Simulation summary

At the DFT-r2SCAN level, Nb3Al2N [#213] shows a free-carrier plasma frequency of 1.84 eV, a Fermi velocity v_F (rms) of 2.39 ×10⁵ m/s and a resistivity–mean free path product (ρλ) of 38.0 ×10⁻¹⁶ Ω m².

According to DFT-r2SCAN, PdZn3Al12 [P4/mmm] has a free-carrier plasma frequency of 8.59 eV, a Fermi velocity v_F (rms) of 11.1 ×10⁵ m/s, a resistivity–mean free path product (ρλ) of 7.97 ×10⁻¹⁶ Ω m², a minimum plasma frequency of 7.25 eV, a maximum plasma energy ħω_p of 9.18 eV and an electrical resistivity times electron mean free path (ρ·λ) for transport along the best axis of 7.22 ×10⁻¹⁶ Ω m².

At the DFT-r2SCAN level, Pt2MnAl [#139] shows a free-carrier plasma frequency of 5.04 eV, a Fermi velocity v_F (rms) of 7.50 ×10⁵ m/s, a resistivity–mean free path product (ρλ) of 15.4 ×10⁻¹⁶ Ω m², a minimum plasma frequency of 2.61 eV, a maximum plasma energy ħω_p of 5.90 eV and an electrical resistivity times electron mean free path (ρ·λ) for transport along the best axis of 11.6 ×10⁻¹⁶ Ω m².

According to DFT-r2SCAN, LaGa2Al [#63] has a free-carrier plasma frequency of 3.77 eV, a Fermi velocity v_F (rms) of 6.03 ×10⁵ m/s, a resistivity–mean free path product (ρλ) of 22.9 ×10⁻¹⁶ Ω m², a minimum plasma frequency of 2.88 eV, a maximum plasma energy ħω_p of 5.09 eV and an electrical resistivity times electron mean free path (ρ·λ) for transport along the best axis of 13.6 ×10⁻¹⁶ Ω m².

At the DFT-r2SCAN level, Y5Mo2C7 [#65] shows a free-carrier plasma frequency of 2.36 eV, a Fermi velocity v_F (rms) of 3.56 ×10⁵ m/s, a resistivity–mean free path product (ρλ) of 35.2 ×10⁻¹⁶ Ω m², a minimum plasma frequency of 1.33 eV, a maximum plasma energy ħω_p of 3.02 eV and an electrical resistivity times electron mean free path (ρ·λ) for transport along the best axis of 21.8 ×10⁻¹⁶ Ω m².

According to r²SCAN+rVV10, Cu2ZrTe3 [#12] has a free-carrier plasma frequency of 0.33 eV, a Fermi velocity v_F (rms) of 2.17 ×10⁵ m/s, a minimum plasma frequency of 0.19 eV, a maximum plasma energy ħω_p of 0.49 eV and an electrical resistivity times electron mean free path (ρ·λ) for transport along the best axis of 549 ×10⁻¹⁶ Ω m².

At the DFT-r2SCAN level, LaAgAuSn [#216] shows a free-carrier plasma frequency of 5.65 eV, a Fermi velocity v_F (rms) of 8.67 ×10⁵ m/s and a resistivity–mean free path product (ρλ) of 13.7 ×10⁻¹⁶ Ω m².

According to DFT-r2SCAN, Zr2TaRh [#123] has a free-carrier plasma frequency of 4.71 eV, a Fermi velocity v_F (rms) of 4.59 ×10⁵ m/s, a resistivity–mean free path product (ρλ) of 11.1 ×10⁻¹⁶ Ω m², a minimum plasma frequency of 3.31 eV, a maximum plasma energy ħω_p of 5.27 eV and an electrical resistivity times electron mean free path (ρ·λ) for transport along the best axis of 9.12 ×10⁻¹⁶ Ω m².

At the DFT-r2SCAN level, LaPdGa3 [#107] shows a free-carrier plasma frequency of 4.79 eV, a Fermi velocity v_F (rms) of 6.59 ×10⁵ m/s, a resistivity–mean free path product (ρλ) of 14.6 ×10⁻¹⁶ Ω m², a minimum plasma frequency of 4.22 eV, a maximum plasma energy ħω_p of 5.05 eV and an electrical resistivity times electron mean free path (ρ·λ) for transport along the best axis of 13.3 ×10⁻¹⁶ Ω m².

According to r²SCAN+rVV10, BaLa4Se5 [#12] has a free-carrier plasma frequency of 3.86 eV, a Fermi velocity v_F (rms) of 5.70 ×10⁵ m/s, a resistivity–mean free path product (ρλ) of 19.4 ×10⁻¹⁶ Ω m², a minimum plasma frequency of 3.26 eV, a maximum plasma energy ħω_p of 4.31 eV and an electrical resistivity times electron mean free path (ρ·λ) for transport along the best axis of 16.5 ×10⁻¹⁶ Ω m².

According to DFT-r2SCAN, Y3NiPd2 [#11] has a free-carrier plasma frequency of 3.28 eV, a Fermi velocity v_F (rms) of 3.56 ×10⁵ m/s, a resistivity–mean free path product (ρλ) of 17.5 ×10⁻¹⁶ Ω m², a minimum plasma frequency of 2.74 eV, a maximum plasma energy ħω_p of 3.84 eV and an electrical resistivity times electron mean free path (ρ·λ) for transport along the best axis of 13.3 ×10⁻¹⁶ Ω m².

At the DFT-r2SCAN level, YPdAg [#63] shows a free-carrier plasma frequency of 4.23 eV, a Fermi velocity v_F (rms) of 5.44 ×10⁵ m/s, a resistivity–mean free path product (ρλ) of 16.9 ×10⁻¹⁶ Ω m², a minimum plasma frequency of 3.50 eV, a maximum plasma energy ħω_p of 4.75 eV and an electrical resistivity times electron mean free path (ρ·λ) for transport along the best axis of 15.1 ×10⁻¹⁶ Ω m².

According to DFT-r2SCAN, Ag3ZnGa2 [#59] has a free-carrier plasma frequency of 6.87 eV, a Fermi velocity v_F (rms) of 10.7 ×10⁵ m/s, a resistivity–mean free path product (ρλ) of 11.6 ×10⁻¹⁶ Ω m², a minimum plasma frequency of 6.47 eV, a maximum plasma energy ħω_p of 7.46 eV and an electrical resistivity times electron mean free path (ρ·λ) for transport along the best axis of 10.2 ×10⁻¹⁶ Ω m².

According to DFT-r2SCAN, Sc6In5Al [#65] has a free-carrier plasma frequency of 3.76 eV, a Fermi velocity v_F (rms) of 4.63 ×10⁵ m/s, a resistivity–mean free path product (ρλ) of 18.0 ×10⁻¹⁶ Ω m², a minimum plasma frequency of 3.67 eV, a maximum plasma energy ħω_p of 3.87 eV and an electrical resistivity times electron mean free path (ρ·λ) for transport along the best axis of 17.0 ×10⁻¹⁶ Ω m².

According to DFT-r2SCAN, Sc4NiAl3 [P4/mmm] has a free-carrier plasma frequency of 3.38 eV, a Fermi velocity v_F (rms) of 4.52 ×10⁵ m/s, a resistivity–mean free path product (ρλ) of 20.4 ×10⁻¹⁶ Ω m², a minimum plasma frequency of 3.07 eV, a maximum plasma energy ħω_p of 3.53 eV and an electrical resistivity times electron mean free path (ρ·λ) for transport along the best axis of 18.8 ×10⁻¹⁶ Ω m².

At the DFT-r2SCAN level, Hf3Zn3Al [#44] shows a free-carrier plasma frequency of 3.82 eV, a Fermi velocity v_F (rms) of 4.20 ×10⁵ m/s, a resistivity–mean free path product (ρλ) of 15.4 ×10⁻¹⁶ Ω m², a minimum plasma frequency of 2.08 eV, a maximum plasma energy ħω_p of 5.42 eV and an electrical resistivity times electron mean free path (ρ·λ) for transport along the best axis of 8.70 ×10⁻¹⁶ Ω m².

According to r²SCAN+rVV10, Ni2AsSe2 [#194] has a free-carrier plasma frequency of 3.37 eV, a Fermi velocity v_F (rms) of 4.09 ×10⁵ m/s, a resistivity–mean free path product (ρλ) of 18.9 ×10⁻¹⁶ Ω m², a minimum plasma frequency of 2.74 eV, a maximum plasma energy ħω_p of 3.64 eV and an electrical resistivity times electron mean free path (ρ·λ) for transport along the best axis of 16.1 ×10⁻¹⁶ Ω m².

According to DFT-r2SCAN, Mg2As [I4/mmm] has a free-carrier plasma frequency of 2.38 eV, a Fermi velocity v_F (rms) of 5.12 ×10⁵ m/s, a resistivity–mean free path product (ρλ) of 46.0 ×10⁻¹⁶ Ω m², a minimum plasma frequency of 1.87 eV, a maximum plasma energy ħω_p of 2.60 eV and an electrical resistivity times electron mean free path (ρ·λ) for transport along the best axis of 40.8 ×10⁻¹⁶ Ω m².

At the DFT-r2SCAN level, TaRu [Pmma] shows a free-carrier plasma frequency of 4.12 eV, a Fermi velocity v_F (rms) of 4.84 ×10⁵ m/s, a resistivity–mean free path product (ρλ) of 14.4 ×10⁻¹⁶ Ω m², a minimum plasma frequency of 2.31 eV, a maximum plasma energy ħω_p of 4.85 eV and an electrical resistivity times electron mean free path (ρ·λ) for transport along the best axis of 10.6 ×10⁻¹⁶ Ω m².

According to r²SCAN+rVV10, Y3Sc3RuBi2 [P-62m] has a free-carrier plasma frequency of 1.87 eV, a Fermi velocity v_F (rms) of 2.11 ×10⁵ m/s, a resistivity–mean free path product (ρλ) of 32.3 ×10⁻¹⁶ Ω m², a minimum plasma frequency of 1.81 eV, a maximum plasma energy ħω_p of 1.98 eV and an electrical resistivity times electron mean free path (ρ·λ) for transport along the best axis of 27.0 ×10⁻¹⁶ Ω m².

According to r²SCAN+rVV10, Sc3Bi2Se [#12] has a free-carrier plasma frequency of 3.25 eV, a Fermi velocity v_F (rms) of 4.89 ×10⁵ m/s, a resistivity–mean free path product (ρλ) of 23.2 ×10⁻¹⁶ Ω m², a minimum plasma frequency of 3.01 eV, a maximum plasma energy ħω_p of 3.38 eV and an electrical resistivity times electron mean free path (ρ·λ) for transport along the best axis of 21.5 ×10⁻¹⁶ Ω m².

At the DFT-r2SCAN level, AuZr2O2 [#139] shows a free-carrier plasma frequency of 4.12 eV, a Fermi velocity v_F (rms) of 4.80 ×10⁵ m/s, a resistivity–mean free path product (ρλ) of 14.6 ×10⁻¹⁶ Ω m², a minimum plasma frequency of 2.54 eV, a maximum plasma energy ħω_p of 4.71 eV and an electrical resistivity times electron mean free path (ρ·λ) for transport along the best axis of 11.4 ×10⁻¹⁶ Ω m².

According to DFT-r2SCAN, LaMo6S8 [R-3] has a free-carrier plasma frequency of 1.32 eV, a Fermi velocity v_F (rms) of 1.64 ×10⁵ m/s, a resistivity–mean free path product (ρλ) of 48.4 ×10⁻¹⁶ Ω m², a minimum plasma frequency of 1.04 eV, a maximum plasma energy ħω_p of 1.75 eV and an electrical resistivity times electron mean free path (ρ·λ) for transport along the best axis of 26.8 ×10⁻¹⁶ Ω m².

At the DFT-r2SCAN level, La2Rh5B4 [Fmmm] shows a free-carrier plasma frequency of 2.68 eV, a Fermi velocity v_F (rms) of 3.38 ×10⁵ m/s, a resistivity–mean free path product (ρλ) of 24.6 ×10⁻¹⁶ Ω m², a minimum plasma frequency of 1.81 eV, a maximum plasma energy ħω_p of 3.64 eV and an electrical resistivity times electron mean free path (ρ·λ) for transport along the best axis of 14.6 ×10⁻¹⁶ Ω m².

At the DFT-r2SCAN level, titanium diarsenide [#12] shows a free-carrier plasma frequency of 2.87 eV, a Fermi velocity v_F (rms) of 4.07 ×10⁵ m/s, a resistivity–mean free path product (ρλ) of 25.9 ×10⁻¹⁶ Ω m², a minimum plasma frequency of 2.21 eV, a maximum plasma energy ħω_p of 3.47 eV and an electrical resistivity times electron mean free path (ρ·λ) for transport along the best axis of 18.9 ×10⁻¹⁶ Ω m².

At the DFT-r2SCAN level, PdSnSe [#198] shows a free-carrier plasma frequency of 0.85 eV, a Fermi velocity v_F (rms) of 2.18 ×10⁵ m/s and a resistivity–mean free path product (ρλ) of 158 ×10⁻¹⁶ Ω m².

At the DFT-r2SCAN level, LaPt5Sb [#148] shows a free-carrier plasma frequency of 1.75 eV, a Fermi velocity v_F (rms) of 2.37 ×10⁵ m/s, a resistivity–mean free path product (ρλ) of 41.6 ×10⁻¹⁶ Ω m², a minimum plasma frequency of 1.72 eV, a maximum plasma energy ħω_p of 1.77 eV and an electrical resistivity times electron mean free path (ρ·λ) for transport along the best axis of 41.0 ×10⁻¹⁶ Ω m².

According to DFT-r2SCAN, NiPt [#187] has a free-carrier plasma frequency of 6.24 eV, a Fermi velocity v_F (rms) of 4.12 ×10⁵ m/s, a resistivity–mean free path product (ρλ) of 7.26 ×10⁻¹⁶ Ω m², a minimum plasma frequency of 4.93 eV, a maximum plasma energy ħω_p of 6.79 eV and an electrical resistivity times electron mean free path (ρ·λ) for transport along the best axis of 6.90 ×10⁻¹⁶ Ω m².

According to DFT-r2SCAN, Sc2RuAl [#225] has a free-carrier plasma frequency of 4.37 eV, a Fermi velocity v_F (rms) of 4.90 ×10⁵ m/s and a resistivity–mean free path product (ρλ) of 12.8 ×10⁻¹⁶ Ω m².

At the DFT-r2SCAN level, Ca3TaO6 [#148] shows a free-carrier plasma frequency of 0.89 eV, a Fermi velocity v_F (rms) of 0.72 ×10⁵ m/s, a resistivity–mean free path product (ρλ) of 46.2 ×10⁻¹⁶ Ω m², a minimum plasma frequency of 0.78 eV, a maximum plasma energy ħω_p of 0.95 eV and an electrical resistivity times electron mean free path (ρ·λ) for transport along the best axis of 41.8 ×10⁻¹⁶ Ω m².

At the DFT-r2SCAN level, DyMg3 [Fm-3m] shows a free-carrier plasma frequency of 4.74 eV, a Fermi velocity v_F (rms) of 6.77 ×10⁵ m/s and a resistivity–mean free path product (ρλ) of 14.9 ×10⁻¹⁶ Ω m².

According to r²SCAN+rVV10, BaSrSb [#216] has a free-carrier plasma frequency of 2.76 eV, a Fermi velocity v_F (rms) of 4.92 ×10⁵ m/s and a resistivity–mean free path product (ρλ) of 32.0 ×10⁻¹⁶ Ω m².